{"compound": "ZnNbTi6", "space_group": "P4/mmm, tetragonal", "method": "DFT (r2SCAN)", "electrons per atom (filled shells, Ti 3d)": 3.0, "band centre from the Fermi level (filled shells, Ti 3d) [eV]": -1.29, "electrons per atom (filled shells, Nb 4d)": 4.5, "band centre from the Fermi level (filled shells, Nb 4d) [eV]": -1.78, "electrons per atom (filled shells, Zn 3d)": 9.9, "band centre from the Fermi level (filled shells, Zn 3d) [eV]": -7.02}
{"compound": "RuMn3Y2Ge4", "space_group": "P-4m2, tetragonal", "method": "DFT (r2SCAN)", "electrons per atom (filled shells, Ge 4s)": 1.4, "band centre from the Fermi level (filled shells, Ge 4s) [eV]": -9.63, "electrons per atom (filled shells, Ge 4p)": 3.2, "band centre from the Fermi level (filled shells, Ge 4p) [eV]": -3.61}
{"compound": "In2Fe3S2", "space_group": "R-3m, rhombohedral", "method": "DFT (r2SCAN)", "electrons per atom (filled shells, Fe 3d)": 6.7, "band centre from the Fermi level (filled shells, Fe 3d) [eV]": -2.88, "electrons per atom (filled shells, In 5s)": 1.4, "band centre from the Fermi level (filled shells, In 5s) [eV]": -5.50, "electrons per atom (filled shells, In 5p)": 2.0, "band centre from the Fermi level (filled shells, In 5p) [eV]": -3.51}
{"compound": "beta-AuSe", "method": "DFT (r2SCAN)", "electrons per atom (filled shells, Au 5d)": 9.6, "band centre from the Fermi level (filled shells, Au 5d) [eV]": -3.83, "electrons per atom (filled shells, Se 4p)": 4.3, "band centre from the Fermi level (filled shells, Se 4p) [eV]": -4.03}
{"compound": "GaZn2RuSr", "space_group": "P4/mmm, tetragonal", "method": "DFT (r2SCAN)", "electrons per atom (filled shells, Ga 4p)": 2.6, "band centre from the Fermi level (filled shells, Ga 4p) [eV]": -2.23}
{"compound": "BiClF8", "space_group": "P-1, triclinic", "method": "r2SCAN+rVV10", "electrons per atom (filled shells, Bi 6s)": 0.9, "band centre from the valence band top (filled shells, Bi 6s) [eV]": -8.22, "electrons per atom (filled shells, Bi 6p)": 0.8, "band centre from the valence band top (filled shells, Bi 6p) [eV]": -3.60, "electrons per atom (filled shells, Cl 3p)": 3.4, "band centre from the valence band top (filled shells, Cl 3p) [eV]": -4.46}
{"compound": "InMnLaSe3", "space_group": "P2_1/m, monoclinic", "method": "r2SCAN+rVV10", "electrons per atom (filled shells, La 5d)": 1.8, "electrons per atom (filled shells, La 4f)": 0.2, "band centre from the valence band top (filled shells, La 4f) [eV]": -1.77, "electrons per atom (filled shells, Mn 3d)": 5.4, "band centre from the valence band top (filled shells, Mn 3d) [eV]": -3.19, "electrons per atom (filled shells, In 5s)": 1.8}
{"compound": "Na4LaCe3S8", "space_group": "R-3m", "method": "DFT (r2SCAN)", "electrons per atom (filled shells, La 5d)": 1.7, "electrons per atom (filled shells, La 4f)": 0.2, "band centre from the valence band top (filled shells, La 4f) [eV]": -2.58, "electrons per atom (filled shells, Ce 5d)": 1.7, "electrons per atom (filled shells, Ce 4f)": 1.2, "band centre from the valence band top (filled shells, Ce 4f) [eV]": -0.32}
{"compound": "Np2Tl3RbSe6", "space_group": "C2/m, monoclinic", "method": "r2SCAN+rVV10", "electrons per atom (filled shells, Np 5f)": 3.9, "band centre from the valence band top (filled shells, Np 5f) [eV]": -1.32, "electrons per atom (filled shells, Se 4p)": 4.5, "band centre from the valence band top (filled shells, Se 4p) [eV]": -2.28}
{"compound": "Ca2Rh4GeP3", "space_group": "P-4m2", "method": "DFT (r2SCAN)", "electrons per atom (filled shells, Rh 4d)": 8.4, "band centre from the Fermi level (filled shells, Rh 4d) [eV]": -3.32, "electrons per atom (filled shells, Ge 4s)": 1.4, "band centre from the Fermi level (filled shells, Ge 4s) [eV]": -9.42, "electrons per atom (filled shells, Ge 4p)": 2.8, "band centre from the Fermi level (filled shells, Ge 4p) [eV]": -3.98}
{"compound": "Ga11AgBa", "space_group": "C2/m, monoclinic", "method": "DFT (r2SCAN)", "electrons per atom (filled shells, Ba 5p)": 5.9, "band centre from the Fermi level (filled shells, Ba 5p) [eV]": -13.81, "electrons per atom (filled shells, Ag 4d)": 9.7, "band centre from the Fermi level (filled shells, Ag 4d) [eV]": -5.85, "electrons per atom (filled shells, Ga 4s)": 1.2, "band centre from the Fermi level (filled shells, Ga 4s) [eV]": -5.57}
{"compound": "MoO2Cl2·H2O", "space_group": "Pmn2_1, orthorhombic", "method": "r2SCAN+rVV10", "electrons per atom (filled shells, Cl 3p)": 5.3, "band centre from the valence band top (filled shells, Cl 3p) [eV]": -1.04}
{"compound": "InSbTe2", "space_group": "P2_1/m, monoclinic", "method": "r2SCAN+rVV10", "electrons per atom (filled shells, In 5s)": 1.6, "band centre from the Fermi level (filled shells, In 5s) [eV]": -4.09, "electrons per atom (filled shells, In 5p)": 1.5, "electrons per atom (filled shells, Sb 5s)": 1.9, "band centre from the Fermi level (filled shells, Sb 5s) [eV]": -9.05, "electrons per atom (filled shells, Sb 5p)": 2.9}
{"compound": "VInBr2F", "space_group": "P4/mmm, tetragonal", "method": "r2SCAN+U", "electrons per atom (filled shells, In 5s)": 1.9, "band centre from the valence band top (filled shells, In 5s) [eV]": -3.03, "electrons per atom (filled shells, In 5p)": 0.7, "band centre from the valence band top (filled shells, In 5p) [eV]": -3.72, "electrons per atom (filled shells, V 3d)": 3.5, "band centre from the valence band top (filled shells, V 3d) [eV]": -0.90}
{"compound": "Mg3Mn4S8", "space_group": "C2/m", "method": "DFT (r2SCAN)", "electrons per atom (filled shells, Mn 3d)": 5.2, "band centre from the Fermi level (filled shells, Mn 3d) [eV]": -3.55, "electrons per atom (filled shells, S 3p)": 5.1, "band centre from the Fermi level (filled shells, S 3p) [eV]": -3.52}
{"compound": "Y4GeTe2Se", "space_group": "P2/m, monoclinic", "method": "r2SCAN+rVV10", "electrons per atom (filled shells, Te 5s)": 1.6, "band centre from the Fermi level (filled shells, Te 5s) [eV]": -12.53, "electrons per atom (filled shells, Te 5p)": 4.6, "band centre from the Fermi level (filled shells, Te 5p) [eV]": -4.15, "electrons per atom (filled shells, Se 4p)": 4.6, "band centre from the Fermi level (filled shells, Se 4p) [eV]": -5.06}
{"compound": "RhLiGeO4", "space_group": "Imma, orthorhombic", "method": "DFT (r2SCAN)", "electrons per atom (filled shells, O 2p)": 5.0, "band centre from the valence band top (filled shells, O 2p) [eV]": -4.24}
{"compound": "Fe2SrAsP", "space_group": "I4mm, tetragonal", "method": "DFT (r2SCAN)", "electrons per atom (filled shells, Fe 3d)": 6.8, "band centre from the Fermi level (filled shells, Fe 3d) [eV]": -2.93, "electrons per atom (filled shells, As 4s)": 1.7, "band centre from the Fermi level (filled shells, As 4s) [eV]": -11.61, "electrons per atom (filled shells, As 4p)": 4.3, "band centre from the Fermi level (filled shells, As 4p) [eV]": -3.56}
{"compound": "Sn2Ti5Sb", "space_group": "Pbam, orthorhombic", "method": "DFT (r2SCAN)", "electrons per atom (filled shells, Ti 3d)": 3.0, "band centre from the Fermi level (filled shells, Ti 3d) [eV]": -1.44, "electrons per atom (filled shells, Sn 5s)": 1.4, "band centre from the Fermi level (filled shells, Sn 5s) [eV]": -8.05, "electrons per atom (filled shells, Sn 5p)": 3.1, "band centre from the Fermi level (filled shells, Sn 5p) [eV]": -3.01}
{"compound": "Ba5P2O2", "space_group": "Fmmm", "method": "r2SCAN+rVV10", "electrons per atom (filled shells, Ba 5p)": 5.9, "band centre from the valence band top (filled shells, Ba 5p) [eV]": -12.84, "electrons per atom (filled shells, P 3p)": 4.8, "band centre from the valence band top (filled shells, P 3p) [eV]": -0.80, "electrons per atom (filled shells, O 2p)": 5.3, "band centre from the valence band top (filled shells, O 2p) [eV]": -2.62}
{"compound": "C4H8Cl2O", "space_group": "C2/c, monoclinic", "method": "r2SCAN+rVV10", "electrons per atom (filled shells, Cl 3p)": 5.1, "band centre from the valence band top (filled shells, Cl 3p) [eV]": -2.56}
{"compound": "C12H12Ag2CoN8", "space_group": "P-42_1c, tetragonal", "method": "r2SCAN+rVV10", "electrons per atom (filled shells, Ag 4d)": 9.7, "band centre from the valence band top (filled shells, Ag 4d) [eV]": -3.12, "electrons per atom (filled shells, Co 3d)": 7.3, "band centre from the valence band top (filled shells, Co 3d) [eV]": -1.83, "electrons per atom (filled shells, C 2p)": 2.7, "band centre from the valence band top (filled shells, C 2p) [eV]": -5.36}
{"compound": "Ru4NiTi5", "space_group": "P4/mmm, tetragonal", "method": "DFT (r2SCAN)", "electrons per atom (filled shells, Ti 3d)": 2.8, "band centre from the Fermi level (filled shells, Ti 3d) [eV]": -2.64, "electrons per atom (filled shells, Ni 3d)": 8.7, "band centre from the Fermi level (filled shells, Ni 3d) [eV]": -2.71, "electrons per atom (filled shells, Ru 4d)": 7.4, "band centre from the Fermi level (filled shells, Ru 4d) [eV]": -3.07}
{"compound": "monoclinic Mg2B2O5", "method": "DFT (r2SCAN)", "electrons per atom (filled shells, B 2p)": 1.1, "band centre from the valence band top (filled shells, B 2p) [eV]": -4.55, "electrons per atom (filled shells, O 2p)": 5.1, "band centre from the valence band top (filled shells, O 2p) [eV]": -2.73}
{"compound": "Sn2MnBa3O9", "space_group": "P-3m1, trigonal", "method": "r2SCAN+U", "electrons per atom (filled shells, Ba 5p)": 5.9, "band centre from the valence band top (filled shells, Ba 5p) [eV]": -10.07, "electrons per atom (filled shells, Mn 3d)": 4.8, "band centre from the valence band top (filled shells, Mn 3d) [eV]": -3.84, "electrons per atom (filled shells, Sn 5s)": 0.6, "band centre from the valence band top (filled shells, Sn 5s) [eV]": -6.84}
{"compound": "BiLa2O5", "space_group": "C2, monoclinic", "method": "DFT (r2SCAN)", "electrons per atom (filled shells, Bi 6p)": 1.3, "band centre from the valence band top (filled shells, Bi 6p) [eV]": -3.32, "electrons per atom (filled shells, O 2p)": 4.8, "band centre from the valence band top (filled shells, O 2p) [eV]": -1.63}
{"compound": "V4Ga3Al2", "space_group": "C2/m", "method": "DFT (r2SCAN)", "electrons per atom (filled shells, V 3d)": 4.0, "band centre from the Fermi level (filled shells, V 3d) [eV]": -1.79, "electrons per atom (filled shells, Ga 4s)": 1.1, "band centre from the Fermi level (filled shells, Ga 4s) [eV]": -7.08, "electrons per atom (filled shells, Ga 4p)": 2.4, "band centre from the Fermi level (filled shells, Ga 4p) [eV]": -3.88}
{"compound": "AuYb4LiO8", "space_group": "Cmmm, orthorhombic", "method": "DFT (r2SCAN)", "electrons per atom (filled shells, Yb 5d)": 1.2, "band centre from the valence band top (filled shells, Yb 5d) [eV]": -3.18, "electrons per atom (filled shells, Yb 4f)": 13.1, "band centre from the valence band top (filled shells, Yb 4f) [eV]": -1.57, "electrons per atom (filled shells, Au 5d)": 8.7, "band centre from the valence band top (filled shells, Au 5d) [eV]": -4.98}
{"compound": "CuScS2", "space_group": "R3m", "method": "DFT (r2SCAN)", "electrons per atom (filled shells, Cu 3d)": 9.7, "band centre from the valence band top (filled shells, Cu 3d) [eV]": -2.05, "electrons per atom (filled shells, Sc 3d)": 1.7, "electrons per atom (filled shells, S 3p)": 4.9, "band centre from the valence band top (filled shells, S 3p) [eV]": -3.74}
{"compound": "In2Ni9Dy", "space_group": "P4/mbm, tetragonal", "method": "DFT (r2SCAN)", "electrons per atom (filled shells, Dy 5d)": 2.3, "band centre from the Fermi level (filled shells, Dy 5d) [eV]": -2.83, "electrons per atom (filled shells, Ni 3d)": 8.8, "band centre from the Fermi level (filled shells, Ni 3d) [eV]": -2.12, "electrons per atom (filled shells, In 5s)": 1.2, "band centre from the Fermi level (filled shells, In 5s) [eV]": -6.81}
{"compound": "GaZnZr4N2", "space_group": "P-6m2, hexagonal", "method": "DFT (r2SCAN)", "electrons per atom (filled shells, Zr 4d)": 2.8, "band centre from the Fermi level (filled shells, Zr 4d) [eV]": -2.63, "electrons per atom (filled shells, Zn 3d)": 9.9, "band centre from the Fermi level (filled shells, Zn 3d) [eV]": -6.87, "electrons per atom (filled shells, Ga 4s)": 1.2, "band centre from the Fermi level (filled shells, Ga 4s) [eV]": -6.09}
{"compound": "BiN3O9", "space_group": "P2_1/c, monoclinic", "method": "r2SCAN+rVV10", "electrons per atom (filled shells, O 2p)": 4.4, "band centre from the valence band top (filled shells, O 2p) [eV]": -3.04}